Calculations on Cu on Ge's site in rutile GeO2 [P42/mnm] (charge +1, spin 2, about C2v symmetry, nucleus: Ge with 6 O at 1.82 to 1.98 Å, 2.94 Å from the atom with the most spin, mean of 2 alike) with DD-PBE0 on HSE06 geometries (remark: the isotropic part lacks core polarization) yield an isotropic ⁷³Ge hyperfine constant of 3.29 MHz and an anisotropic ⁷³Ge hyperfine coupling constant b (A∥ = a + 2b) of -0.09 MHz.

Calculations on the H–Sn complex (H_i–Sn_Ge) in diamond-cubic germanium (at the measured lattice, charge 0, spin 1/2, about C3v symmetry, nucleus: Ge with 3 Ge at 2.43 to 2.45 Å and 1 Sn at 2.60 Å, 2.6 Å from the atom with the most spin, mean of 3 alike) with PBEsol on HSE06 geometries (remark: this charge is never the stable one; not a gapped ground state in this method; sensitive to the k-mesh; rough, as it's sensitive to the k-mesh; the isotropic part lacks core polarization) yield an isotropic ⁷³Ge hyperfine constant of -1.94 MHz and an anisotropic ⁷³Ge hyperfine coupling constant b (A∥ = a + 2b) of -0.53 MHz.

With HSE, we obtain for the Si–Ge complex (Si_Al–Ge_Al) in wurtzite aluminum nitride [P63mc] (charge -1, spin 1/2, about Cs symmetry, nucleus: Ge with 2 N at 2.03 Å, part of the defect and with the most spin) (remark: this charge is never the stable one; the isotropic part lacks core polarization) an isotropic ⁷³Ge hyperfine constant of 33.6 MHz and an anisotropic ⁷³Ge hyperfine coupling constant b (A∥ = a + 2b) of -27.9 MHz.

With DD-PBE0 on HSE06 geometries, we obtain for substitutional Au on the Si site in zinc-blende Si0.5Ge0.5 (an ordered alloy, charge 0, spin 1/2, about Cs symmetry, nucleus: Ge with 3 Si at 2.35 to 2.43 Å and 1 Au at 2.47 Å, 3.9 Å from the atom with the most spin) (remark: not the lowest state that a search found; the ground state is unsure; sensitive to the k-mesh; rough, as it's sensitive to the k-mesh; the isotropic part lacks core polarization) an isotropic ⁷³Ge hyperfine constant of 10.9 MHz and an anisotropic ⁷³Ge hyperfine coupling constant b (A∥ = a + 2b) of 2.10 MHz.

Calculations on the Si–Ge complex (Si_Al–Ge_Al) in alpha-alumina (charge +1, spin 1/2, about C1 symmetry, nucleus: Ge with 5 O at 1.87 to 2.14 Å, part of the defect and with the most spin) with PBEsol on HSE06 geometries (remark: this charge is never the stable one; the isotropic part lacks core polarization) yield an isotropic ⁷³Ge hyperfine constant of -1421 MHz and an anisotropic ⁷³Ge hyperfine coupling constant b (A∥ = a + 2b) of -2.16 MHz.

Calculations on the Si–Ge complex (Si_La–Ge_La) in hexagonal lanthanum oxide (charge -1, spin 1/2, about C1 symmetry, nucleus: Ge with 2 O at 1.91 to 1.95 Å, part of the defect and with the most spin) with DD-PBE0 on HSE06 geometries (remark: this charge is never the stable one; the isotropic part lacks core polarization) yield an isotropic ⁷³Ge hyperfine constant of 34.7 MHz and an anisotropic ⁷³Ge hyperfine coupling constant b (A∥ = a + 2b) of -26.5 MHz.

With PBEsol on HSE06 geometries, we obtain for Ge on Ga's site next to N on O's site in beta-Ga2O3 [C2/m] (charge +1, spin 1/2, on the Ga site with 4 O at a mean 1.84 Å and the O site with 3 Ga at a mean 1.87 Å, about C1 symmetry, nucleus: Ge with 3 O at 1.76 to 1.77 Å and 1 N at 1.83 Å, part of the defect, 1.83 Å from the atom with the most spin) (remark: the isotropic part lacks core polarization) an isotropic ⁷³Ge hyperfine constant of 17.9 MHz and an anisotropic ⁷³Ge hyperfine coupling constant b (A∥ = a + 2b) of 0.40 MHz.

With PBEsol on HSE06 geometries, we obtain for a Ge-vacancy complex (V_C–Ge_C) in diamond (carbon) (charge +1, spin 1/2, about C2h symmetry, nucleus: Ge with 6 C at 2.02 to 2.04 Å, part of the defect, 2.02 Å from the atom with the most spin) (remark: the isotropic part lacks core polarization) an isotropic ⁷³Ge hyperfine constant of 26.8 MHz and an anisotropic ⁷³Ge hyperfine coupling constant b (A∥ = a + 2b) of -0.76 MHz.